First-principles data

| formula | space group | case | functional | remark | result |
|---|---|---|---|---|---|
| NbWS₂Se₂ | P3m1 | ε_biax = -2.4% in the (0001) plane | GFN1-xTB (tight binding) | - | density of states within about 0.2 eV of the Fermi level 0.754 states/eV per atom; energy relative to the unstrained cell 10.77 meV/atom; mean in-plane stress, positive in tension -4.217 GPa |
| Ag (silver) | Fm-3m | - | LDA (VWN) | - | density of states within about 0.2 eV of the Fermi level 0.263 states/eV per atom; mean Fermi velocity 14.17 10⁵ m/s |
| FeRu | P4/mmm | +0.5% [100] uniaxial strain | PBEsol | doubtful | density of states within about 0.2 eV of the Fermi level 1.346 states/eV per atom; mean Fermi velocity 4.439 10⁵ m/s; energy relative to the unstrained cell 0.406 meV/atom; uniaxial stress, positive in tension 2.485 GPa |
| In₂PSb | R3m | +1.5% [0001] uniaxial strain | r2SCAN | - | density of states within about 0.2 eV of the Fermi level 0.027 states/eV per atom |
| Ca₃GeAs | Pm-3m | - | MS2 | - | density of states within about 0.2 eV of the Fermi level 0.906 states/eV per atom; shear modulus (Hill average) 21.57 GPa; Young's modulus (Hill average) 53.42 GPa; elastic constant C11 75.21 GPa; elastic constant C12 13.47 GPa; elastic constant C44 16.91 GPa |
| Co₄SiGe | P-6m2 | - | PBEsol | - | density of states within about 0.2 eV of the Fermi level 0.977 states/eV per atom |
| VSnS₃Se | P3m1 | - | r2SCAN | - | density of states within about 0.2 eV of the Fermi level 0.446 states/eV per atom; spin polarisation near the Fermi level 73.58 %; largest spin moment on one atom 1.375 μB |
| FeCo₂Te₄ | C2/m | 2.5 GPa | r2SCAN+rVV10 | - | density of states within about 0.2 eV of the Fermi level 0.351 states/eV per atom; spin polarisation near the Fermi level -3.50 %; largest spin moment on one atom 2.502 μB |
| ZrTiS₂Se₂ | - | free-standing 2D crystal | PBEsol | doubtful | density of states within about 0.2 eV of the Fermi level 0.132 states/eV per atom |
| Ag2Cu3 | R-3m | - | r2SCAN | - | density of states within about 0.2 eV of the Fermi level 0.267 states/eV per atom |
| TiRu₂Cu | P4/mmm | using the TiRu₂Al cell parameters | WC | - | density of states within about 0.2 eV of the Fermi level 1.241 states/eV per atom; mean Fermi velocity 3.109 10⁵ m/s |
| B₂NAs | R3m | - | AM05 | - | density of states within about 0.2 eV of the Fermi level 0.057 states/eV per atom |
| O3-sodium titanium disulfide | R-3m | - | optB88-vdW | - | density of states within about 0.2 eV of the Fermi level 0.523 states/eV per atom; mean Fermi velocity 2.558 10⁵ m/s; spin polarisation near the Fermi level 32.50 %; largest spin moment on one atom 0.672 μB |
| Ta₃WC₄ | R-3m | 5 GPa | PBE+rVV10L | - | density of states within about 0.2 eV of the Fermi level 0.333 states/eV per atom |
| TaGe₂ (tantalum digermanide) | P6₂22 | +2.25% biaxial strain in (0001), no Poisson relaxation | PW91 | - | density of states within about 0.2 eV of the Fermi level 0.375 states/eV per atom; energy relative to the unstrained cell 16.85 meV/atom; mean in-plane stress, positive in tension 6.778 GPa |
| Mo₄FeNiB₄ | C2/m | - | WC | - | density of states within about 0.2 eV of the Fermi level 0.459 states/eV per atom |